{"formula": "Si0.28125Ge0.71875/Si0.15625Ge0.84375 on Si0.25Ge0.75(001)", "xc": "HSE06 with spin–orbit coupling", "conduction band offset ΔEc (positive if lower in Si0.28125Ge0.71875) [eV]": 0.100, "valence band offset ΔEv (positive if lower in Si0.15625Ge0.84375) [eV]": -0.118, "calculated energy gap of Si0.28125Ge0.71875 [eV]": 0.917, "calculated energy gap of Si0.15625Ge0.84375 [eV]": 0.899}
{"formula": "ZnSe–Cd0.625Mg0.375S heterointerface on ZnSe(001)", "xc": "HSE06 with spin–orbit coupling", "conduction band offset ΔEc (positive if lower in ZnSe) [eV]": -0.375, "valence band offset ΔEv (positive if lower in Cd0.625Mg0.375S) [eV]": 0.878, "calculated energy gap of ZnSe [eV]": 2.323, "calculated energy gap of Cd0.625Mg0.375S [eV]": 2.826}
{"formula": "GaP0.1875Sb0.8125–CdS0.4375Se0.5625 heterointerface on CdS0.4375Se0.5625(110)", "xc": "HSE06 with spin–orbit coupling", "remark": "this method failed a lab check: barrier for electrons", "conduction band offset ΔEc (positive if lower in GaP0.1875Sb0.8125) [eV]": -0.590}
{"formula": "GaAs–In0.3125Ga0.6875As heterointerface on GaAs(001)", "xc": "HSE06 with spin–orbit coupling", "conduction band offset ΔEc (positive if lower in GaAs) [eV]": -0.288, "valence band offset ΔEv (positive if lower in In0.3125Ga0.6875As) [eV]": -0.138, "calculated energy gap of GaAs [eV]": 1.304, "calculated energy gap of In0.3125Ga0.6875As [eV]": 0.878}
{"formula": "Zn0.875Mg0.125S–GaAs0.1875P0.8125 heterointerface on Zn0.875Mg0.125S(110)", "xc": "HSE06 with spin–orbit coupling", "remark": "this method failed a lab check: barrier for electrons", "conduction band offset ΔEc (positive if lower in Zn0.875Mg0.125S) [eV]": -0.114}
{"formula": "ZnSe0.125Te0.875–InAs heterointerface on InAs(110)", "xc": "HSE06 with spin–orbit coupling", "remark": "this method failed a lab check: barrier for electrons", "conduction band offset ΔEc (positive if lower in ZnSe0.125Te0.875) [eV]": -1.336}
{"formula": "β-Ga2O3–β-Al0.25Ga1.75O3 heterointerface on β-Al0.25In0.25Ga1.5O3(−201)", "xc": "a dielectric-dependent hybrid with spin–orbit coupling", "conduction band offset ΔEc (positive if lower in β-Ga2O3) [eV]": 0.169, "calculated energy gap of β-Ga2O3 [eV]": 4.891, "calculated energy gap of β-Al0.25Ga1.75O3 [eV]": 5.054}
{"formula": "AlSb–In0.1875Ga0.8125As0.125Sb0.875 heterointerface on GaSb(110)", "xc": "HSE06 with spin–orbit coupling", "conduction band offset ΔEc (positive if lower in AlSb) [eV]": -0.641, "valence band offset ΔEv (positive if lower in In0.1875Ga0.8125As0.125Sb0.875) [eV]": -0.404, "calculated energy gap of AlSb [eV]": 1.433, "calculated energy gap of In0.1875Ga0.8125As0.125Sb0.875 [eV]": 0.388}
{"formula": "InAs0.0625P0.9375–In0.875Al0.125As0.125P0.875 heterointerface on InP(001)", "xc": "HSE06 with spin–orbit coupling", "conduction band offset ΔEc (positive if lower in InAs0.0625P0.9375) [eV]": 0.135, "valence band offset ΔEv (positive if lower in In0.875Al0.125As0.125P0.875) [eV]": 0.015, "calculated energy gap of InAs0.0625P0.9375 [eV]": 1.309, "calculated energy gap of In0.875Al0.125As0.125P0.875 [eV]": 1.460}
{"formula": "In0.75Ga0.25As0.625P0.375–In0.9375Ga0.0625As0.25P0.75 heterointerface on InP(001)", "xc": "HSE06 with spin–orbit coupling", "conduction band offset ΔEc (positive if lower in In0.75Ga0.25As0.625P0.375) [eV]": 0.135, "valence band offset ΔEv (positive if lower in In0.9375Ga0.0625As0.25P0.75) [eV]": 0.158, "calculated energy gap of In0.75Ga0.25As0.625P0.375 [eV]": 0.820, "calculated energy gap of In0.9375Ga0.0625As0.25P0.75 [eV]": 1.113}
{"formula": "Al0.5625Ga0.4375As0.0625Sb0.9375–In0.0625Al0.875Ga0.0625As0.1875Sb0.8125 heterointerface on GaSb(110)", "xc": "HSE06 with spin–orbit coupling", "conduction band offset ΔEc (positive if lower in Al0.5625Ga0.4375As0.0625Sb0.9375) [eV]": 0.002, "valence band offset ΔEv (positive if lower in In0.0625Al0.875Ga0.0625As0.1875Sb0.8125) [eV]": 0.195, "calculated energy gap of Al0.5625Ga0.4375As0.0625Sb0.9375 [eV]": 1.265, "calculated energy gap of In0.0625Al0.875Ga0.0625As0.1875Sb0.8125 [eV]": 1.462}
{"formula": "In0.3125Al0.0625Ga0.625P–In0.3125Ga0.6875As0.5625P0.4375 heterointerface on GaAs(001)", "xc": "HSE06 with spin–orbit coupling", "conduction band offset ΔEc (positive if lower in In0.3125Al0.0625Ga0.625P) [eV]": -0.315, "valence band offset ΔEv (positive if lower in In0.3125Ga0.6875As0.5625P0.4375) [eV]": -0.321, "calculated energy gap of In0.3125Al0.0625Ga0.625P [eV]": 2.021, "calculated energy gap of In0.3125Ga0.6875As0.5625P0.4375 [eV]": 1.385}
{"formula": "KNbO3–BaTiO3 heterointerface on KNbO3(001)", "xc": "a dielectric-dependent hybrid with spin–orbit coupling", "remark": "this method failed a lab check: barrier for electrons", "conduction band offset ΔEc (positive if lower in KNbO3) [eV]": 0.438}
{"formula": "β-Al0.75Ga1.25O3–β-Al1.5In0.5O3 heterointerface on β-Ga2O3(010)", "xc": "a dielectric-dependent hybrid with spin–orbit coupling", "conduction band offset ΔEc (positive if lower in β-Al0.75Ga1.25O3) [eV]": 0.042, "calculated energy gap of β-Al0.75Ga1.25O3 [eV]": 5.781, "calculated energy gap of β-Al1.5In0.5O3 [eV]": 6.079}
{"formula": "Hg0.375Mg0.625Te–CdTe heterointerface on CdTe(001)", "xc": "HSE06 with spin–orbit coupling", "conduction band offset ΔEc (positive if lower in Hg0.375Mg0.625Te) [eV]": 0.013, "valence band offset ΔEv (positive if lower in CdTe) [eV]": -0.165, "calculated energy gap of Hg0.375Mg0.625Te [eV]": 1.418, "calculated energy gap of CdTe [eV]": 1.266}
{"formula": "β-In0.25Ga1.75O3–β-AlIn0.5Ga0.5O3 heterointerface on β-Ga2O3(001)", "xc": "a dielectric-dependent hybrid with spin–orbit coupling", "conduction band offset ΔEc (positive if lower in β-In0.25Ga1.75O3) [eV]": 0.285, "calculated energy gap of β-In0.25Ga1.75O3 [eV]": 4.863, "calculated energy gap of β-AlIn0.5Ga0.5O3 [eV]": 5.142}